DFT results

Al4Te3Se3 (Cm), on the lattice of Al4Te3S3
functional: DFT (r2SCAN)
calculated band gap: 2.44 eV

MnZnGa4O8 (F-43m), +1% biaxial strain in the (111) plane
functional: PBEsol+DMFT
calculated band gap: 2.96 eV

KAu2AsO4 (I222)
functional: hybrid DFT (HSE06)
calculated band gap: 1.71 eV

InGaSTe (No. 46), under an applied pressure of 1.5 GPa
functional: hybrid DFT (HSE06)
calculated band gap: 0.70 eV

ordered ZnS₀.₈Te₀.₂ (No. 82)
functional: hybrid DFT (HSE06)
calculated band gap: 2.87 eV

B3AlN3As (Pmm2)
functional: hybrid DFT (HSE06)
calculated band gap: 0.00 eV

ScSi (scandium monosilicide) (No. 62)
functional: hybrid DFT (HSE06)
calculated band gap: 0.00 eV
measured: ScSi (Cmcm): band gap 0 eV (metallic, no gap)

UAu2 (Cmmm)
functional: BEEF-vdW
calculated band gap: 0.00 eV

C₄H₁₅B₁₁Br₆Sn (No. 2)
functional: HSE06+D3
calculated band gap: 4.90 eV

dry ice (carbon dioxide)
functional: BEEF-vdW
calculated band gap: 6.62 eV

Pu₄CeCo₃ (No. 140)
functional: AM05
remark: doubtful
calculated band gap: 0.00 eV

Lu2TaNbO8 (P-1)
functional: B3PW91
calculated band gap: 5.41 eV

C₅H₄O₃ (No. 14)
functional: DFT-LDA
calculated band gap: 3.57 eV

CdO (cadmium(II) oxide) (No. 186)
functional: DFT (r2SCAN)
remark: doubtful: so small a gap may close between the k-points
calculated band gap: 0.09 eV
measured: CdO (Fm-3m): optical gap 2.29 eV (polycrystal, direct, Burstein-shifted, electron concentration 0.9 to 1.6e20 cm-3, photocurrent quantum yield spectra)

ordered Ti₁.₅Hf₁.₅V (No. 71), under an applied pressure of 4 GPa
functional: DFT (r2SCAN)
calculated band gap: 0.00 eV

Ba2Rh2Zn (R-3m)
functional: PBEsol+DMFT
calculated band gap: 0.00 eV